Compound	Space group	Theory	Remark	E_form [eV per atom]
ZnRh3	I4/mmm	PET-OMAD-S (machine-learned potential)	-	-0.17
SnPt3S8	P-3m1	rVV10	-	-0.47
Ca2Al3	Fdd2	DFT-PBEsol	-	-0.25
Sr2YS3	P-3m1	DFT (LDA)	-	-2.30
magnesium tantalate	Amm2	hybrid DFT (HSE06)	-	-2.78
Y3AlN	Pm-3m	DFT (r2SCAN)	-	-1.08
Zr2AuAs4	P-4m2	DFT (r2SCAN)	-	-0.78
Ba3GeSn2O9	P-3m1	SevenNet-0 (machine-learned potential)	-	-2.19
MoNi	P4/nmm	DFT-PBEsol	-	0.07
GePb2	P3m1	hybrid DFT (HSE06)	doubtful: it includes the strain energy of another functional's geometry	0.30
Zr2Cu4ZnAl	P-3m1	hybrid DFT (HSE06)	-	-0.29
Au3In2GaO6	C2/m	DFT (r2SCAN)	-	-1.21